When the reaction Si-O + NH3 → Si-NH2 + H-O of one molecule with one Si-O bond in SiO2 (amorphous, Si:OH = 6:1, model formula Si36O75H6) (one bond chosen as representative, 1.61 Å long, coordination 4 O at the attacked Si and 2 Si at the leaving O, angle at that O 156°) is calculated with PBE0-D3(BJ) on r2SCAN+rVV10 geometries (remark: the same calculation in r2SCAN+rVV10 missed its lab check on reaction energies; the glass is a bond-switching model), the reaction energy (from the free gas and the empty glass, negative if favourable) is 1.05 eV.
When the reaction CH3CH2CH2C* → CH3CH2CHC* + H* on Ru/Si-terminated CsCl-type RuSi(110) is calculated with RPBE//rev-vdW-DF2 (remark: not checked against measurements), the reaction energy (each species adsorbed separately) is 0.17 eV.
We ran RPBE//rev-vdW-DF2 on the reaction Ir(EtCp)(cod)* → Ir(cyclo[C(CHCH3)CHCHCHCH])(cod)* + H* on Ir(211) (cod: 1,5-cyclooctadiene) (remark: this method puts whole depositions too far uphill) and found that its reaction energy (each species adsorbed separately) is -1.27 eV.
We ran RPBE//r2SCAN+rVV10 on the reaction APTES → Si(OEt)2(C3H8N)* + OEt* (APTES = (3-aminopropyl)triethoxysilane) on clean (100)-oriented TiN surface (surface cell area 1.16 nm²) (remark: not checked against measurements; the product is barely a minimum) and found that its reaction energy (from the separated reactants to the adsorbed products) is 0.87 eV.
We ran rev-vdW-DF2 on the reaction AlH2(hfac)* → AlH(hfac)* + H* on Ru(0001) (hfac: hexafluoroacetylacetonate) (remark: this method puts whole depositions too far uphill) and found that its reaction energy (each species adsorbed separately) is -0.24 eV.
We ran RPBE//r2SCAN+rVV10 on the etch step Cl(g) → Cl (on its neighbour Si), with the surface's Ge-Si parted (the first reaction of Cl• near the Ge-Si dimer bond of (*Si)2(*SiCl)GeCl) on Si0.5Ge0.5(100)(2×1) with one Cl per dimer atom (site with one Si atom initially bonded to one Cl (2.04 Å) and three Ge (2.38, 2.39, 2.46 Å), 1.22 nm² surface cell) (remark: not checked against measurements; a structure isn't fully relaxed; its electronic state is in doubt; one random arrangement of the alloy; without the halogen atom's spin-orbit coupling) and found that its reaction energy (from the separated reactants to the product) is -1.13 eV.
We ran optB88-vdW//rev-vdW-DF2 on the reaction W(N(CH3)2)2* → W(N(CH3)2)* + N(CH3)2* on Si-terminated tetragonal WSi2(112) (remark: this method puts whole depositions too far uphill) and found that its reaction energy (each species adsorbed separately) is -0.06 eV.
We ran optB88-vdW//rev-vdW-DF2 on the reaction Cu(C2H4)* → Cu* + C2H4* on Al-terminated θ-CuAl2(001) (remark: this method puts whole depositions too far uphill; the surface itself rearranges) and found that its reaction energy (each species adsorbed separately) is -0.29 eV.
When the reaction O-H* + O-SiH2I* → (O)2SiH2* + HI (later ligand exchange; following O-H* + SiH2I2 → O-SiH2I* + HI; the grafted Si is bonded to one O of the surface) on hydroxyl-covered α-Al2O3(0001) surface bearing 15.3 bridging OH groups nm⁻² (1.37 nm² supercell) is calculated with r2SCAN+rVV10 (remark: not checked against measurements; other bonds change too), the reaction energy (to the separated products) is 0.95 eV.
We ran r2SCAN+rVV10 on the reaction MoO2Cl2 → MoOCl2* + O* at a full inhibitor layer of 3-hexyne (bound by hexyne → C6H9* + H*; 2.6 per nm²) on clean (001) surface of C54-TiSi2 (surface cell area 1.57 nm²) (remark: not checked against measurements; the slab has a lower form) and found that its reaction energy (from the separated reactants to the adsorbed products) is -2.42 eV.
When the reaction CO* → C* + O* on Si-terminated tetragonal MoSi2(112) is calculated with RPBE//rev-vdW-DF2 (remark: not checked against measurements; the surface itself rearranges), the reaction energy (each species adsorbed separately) is -0.28 eV.
When the reaction Mo(C6H6)(CO)* → Mo(C6H6)* + CO* on Mo(110) is calculated with optB88-vdW//rev-vdW-DF2 (remark: this method puts whole depositions too far uphill; close to its periodic image, so may depend on the cell's size), the reaction energy (each species adsorbed separately) is 0.57 eV.
When the reaction O-H* + (O)2AlCl* → (O)3Al* + HCl (later ligand exchange; following O-H* + AlCl3 → O-AlCl2* + HCl and then O-H* + O-AlCl2* → (O)2AlCl* + HCl; the grafted Al is bonded to two O and one OH of the surface) on amorphous SiO2 with 4.1 OH per nm² (1.45 nm² cell) is calculated with HSE06-D3(BJ)//r2SCAN+rVV10 (remark: not checked against measurements; one patch of a glass that a learned potential made), the reaction energy (to the separated products) is 1.47 eV, the reaction energy (to the separated products, at the best site found) is 1.39 eV, the reaction energy (to the adsorbed products, before desorption) is 1.04 eV and the desorption energy of the gaseous product is 0.43 eV.
When the reaction Co(NO)* → Co* + NO* on Co(0001) is calculated with rev-vdW-DF2 (remark: this method puts whole depositions too far uphill; a ligand is bound by another atom than usual), the reaction energy (each species adsorbed separately) is -0.07 eV.
We ran optB88-vdW//rev-vdW-DF2 on the reaction Rh(EtCp)(cod)* + O* → Rh(cod)* + cyclo[C(CH2CH3)(O)CHCHCHCH]* on Rh(211) (cod: 1,5-cyclooctadiene) (remark: this method puts whole depositions too far uphill) and found that its reaction energy (each species adsorbed separately) is -0.76 eV.
We ran rev-vdW-DF2 on cyclo[CCCHCHCH]* → CCHCHCHC* on the Si-terminated (10-12) slab of TaSi2 (remark: not checked against measurements; the surface itself rearranges) and found that its reaction energy (each species adsorbed separately) is -0.02 eV.
When the reaction CHCHCHCHCHCHCCH* → CHCHCHCHCHCHCC* + H* on Cu(111) is calculated with RPBE//rev-vdW-DF2 (remark: not checked against measurements), the reaction energy (each species adsorbed separately) is 0.38 eV.
We ran RPBE//rev-vdW-DF2 on CHCCHCCH* → CHCCHCC* + H* on Al/Ir-terminated IrAl(110) (remark: not checked against measurements) and found that its reaction energy (each species adsorbed separately) is 0.15 eV.
When the reaction of adsorbed H2O with adsorbed O to form 2 adsorbed OH on silicon-terminated Mo3Si(110) is calculated with rev-vdW-DF2 (remark: not checked against measurements), the reaction energy (each species adsorbed separately) is -0.32 eV.
We ran optB88-vdW//r2SCAN+rVV10 on the reaction O-H* + Hf(NMe2)4 → O-Hf(NMe2)3* + HNMe2 (Hf(NMe2)4 = tetrakis(dimethylamido)hafnium) at a full inhibitor layer of butanal (bound by butanal + H* → C4H9O*; 3.0 per nm²), less one molecule per cell, on hydroxylated monoclinic ZrO2(-111), with 4.5 bridging OH per nm² (1.33 nm² cell) (remark: not checked against measurements) and found that its reaction energy (from the separated reactants to the adsorbed products) is -1.97 eV.
We ran r2SCAN+rVV10 on the reaction As (adatom) + Sb (top layer) → As (top layer) + Sb (adatom) (an adatom's exchange into the top layer) on clean (110) face of GaSb (1.58 nm² supercell) (remark: not checked against measurements) and found that its reaction energy is -0.12 eV.
When the surface reaction [Al(CH3CH(CH2)CH3)F]_ad → [Al(CH3CH(CH2)CH3)]_ad + F_ad on γ-TiAl(110) terminated by Al is calculated with r2SCAN+rVV10//rev-vdW-DF2 (remark: this method puts whole depositions too far uphill; the slab's lower magnetic state isn't used), the reaction energy (each species adsorbed separately) is 0.36 eV.
When the reaction aniline → NHPh* + H* (by N-H scission) on bare WC(0001), ending in W (surface cell area 0.88 nm²) is calculated with optB88-vdW//r2SCAN+rVV10 (remark: not checked against measurements), the reaction energy (from the separated reactants to the adsorbed products) is -3.08 eV.
We ran optB88-vdW//rev-vdW-DF2 on the reaction iPr-amd* → CH3CH(CH2)NC(CH3)NCH(CH3)CH3* + H* on Al/Co-terminated CoAl(110) (iPr-amd: N,N'-diisopropylacetamidinate) (remark: not checked against measurements) and found that its reaction energy (each species adsorbed separately) is -0.59 eV.
When the decomposition of surface-bound SiHCH3 to surface-bound CH3 and SiH on silicon-terminated NiSi2(111) is calculated with r2SCAN+rVV10//rev-vdW-DF2 (remark: not checked against measurements), the reaction energy (each species adsorbed separately) is -0.27 eV.
We ran HSE06-D3(BJ)//r2SCAN+rVV10 on the reaction Cl* + H* → HCl(g) (recombinative desorption) at neighbouring atoms of two dimers in one row (Si-Cl and Si-H) on otherwise H-covered Si(001)-2×1, strained by −3.0% in its plane (2.22 nm² cell) (remark: not checked against measurements; a state with two lone dangling bonds may have a lower, spin-polarized form) and found that its reaction energy (to the separated products) is 3.20 eV, its reaction energy (to the adsorbed products, before desorption) is 3.01 eV and its desorption energy of the gaseous product is 0.19 eV.
When the reaction CH3C(CH2)NH2* → CH2C(CH2)NH2* + H* on Mo/N-terminated β-Mo2N(001) is calculated with RPBE//rev-vdW-DF2 (remark: not checked against measurements; the program warned about an electronic state), the reaction energy (each species adsorbed separately) is -0.18 eV.
When the reaction Ni(CH3CH(CH2)NCHCHNCH(CH3)CH3)* → Ni* + CH3CH(CH2)NCHCHNCH(CH3)CH3* on Ni-terminated δ-Ni2Si(100) (axes b < a < c) is calculated with RPBE//rev-vdW-DF2 (remark: this method puts whole depositions too far uphill), the reaction energy (each species adsorbed separately) is -0.12 eV.
We ran HSE06-D3(BJ)//r2SCAN+rVV10 on the etch step (*Ge)2(*GeCl)GeCl → the surface without it + GeCl2(g) (GeCl2 leaving, with its neighbour's Cl; once the site has reacted with 1 Cl2) on adsorbate-free Ge(100)-p(2×2), buckled dimers (1.28 nm² supercell) (remark: r2SCAN+rVV10 missed its lab check on desorption; for the first to leave a perfect terrace; other bonds change too) and found that its reaction energy (to the separated products) is 4.03 eV and its desorption energy of the gaseous product is 1.65 eV.
When the reaction CH2CH* → CH2C* + H* on Co/Si-terminated CoSi2(110) is calculated with RPBE//rev-vdW-DF2 (remark: not checked against measurements), the reaction energy (each species adsorbed separately) is 0.76 eV.
When the reaction NH* + O* → OH* + N* on N-terminated ε-TaN(10-11) is calculated with RPBE//rev-vdW-DF2 (remark: not checked against measurements), the reaction energy (each species adsorbed separately) is 1.06 eV.
When the reaction Si-N + H2S → Si-SH + H-N of one molecule with one Si-N bond in amorphous Si3N4 (at one 1.74 Å bond picked as typical, with the attacked Si bonded to 4 N, and the leaving N to 3 Si at angles of 109° and 130° to the bond) is calculated with r2SCAN on r2SCAN+rVV10 geometries (remark: the same calculation in r2SCAN+rVV10 missed its lab check on reaction energies; a learned potential made the glass; other bonds change too; the attacked bond doesn't fully break), the reaction energy (from the free gas and the empty glass, negative if favourable) is 3.14 eV.